Computed values

crystal & method & atomic charge of Cu in the first reactant from Hirshfeld population analysis [e] & r(Si-Cl) for the reacting bond of reactant 2 [Å] & Mayer bond order in reactant 2 of the Si–Cl bond involved in the reaction & Hirshfeld atomic charge q(Si) in the second reactant [e] \\
\hline
gas-phase oxidative addition CuCp + SiH2Cl2 → Cu(SiH2Cl)CpCl & ωB97X-D3(BJ) & 0.42 & 2.04 & 1.18 & 0.35 \\